[transition-state theory on ωB97M-V//r²SCAN+rVV10] Si(100)-(2×1), with one H on each dimer atom, etch step H2O2(g) → H2O (near the surface, with no covalent bond to it) + O (on the site's own Ge and its neighbour Si), with the surface's Ge-Si (the named bond) parted (the first reaction of H2O2 near the Ge-Si dimer bond of (*Si)2(*SiH)GeH; Ge in place of the reacting Si atom), 1.18 nm² cell (remark: r2SCAN+rVV10 missed its lab check on barriers; another bond may react more easily): log10 of the rate per empty site in s⁻¹ for gas-phase reactant at 1 Torr crossing the barrier at 25 °C = -16.3, log10 of the rate per empty site in s⁻¹ for gas-phase reactant at 1 Torr crossing the barrier at 250 °C = -8.3, log10 of the rate per empty site in s⁻¹ for gas-phase reactant at 1 Torr crossing the barrier at 600 °C = -3.7, log10 of the surface reaction rate constant in s⁻¹ at 25 °C, from the adsorbed state = -10.0, log10 of the surface reaction rate constant in s⁻¹ at 250 °C, from the adsorbed state = -0.6
[transition-state theory on HSE06-D3(BJ)//r²SCAN+rVV10 with a CCSD(T) cluster correction] a-SiO2 with 4.1 surface OH sites per nm², etch step (*O)3SiF + H2S(g) → (*O)2SiF(SH) + *OH (H2S breaking the Si-O back bond), attack on the 1.63 Å bond of the Si with pre-reaction bonds to F (1.58 Å) and O (1.60, 1.61, 1.63 Å), in a cell of 1.45 nm² (remark: r2SCAN+rVV10 missed its lab check on barriers; one patch of a glass that a learned potential made; one site of one small amorphous model; the reference surface relaxed to a lower form; the surface is metastable, as it has a lower form): log10 reaction rate (s⁻¹ per free site, from gas, 1 Torr, 25 °C) = -28.7, log10 reaction rate (s⁻¹ per free site, from gas, 1 Torr, 250 °C) = -15.6, log10 reaction rate (s⁻¹ per free site, from gas, 1 Torr, 600 °C) = -8.4, log10 k (k in s⁻¹, reaction from the adsorbed state, 25 °C) = -25.3, log10 k (k in s⁻¹, reaction from the adsorbed state, 250 °C) = -9.5, log10 k (k in s⁻¹, reaction from the adsorbed state, 600 °C) = -1.1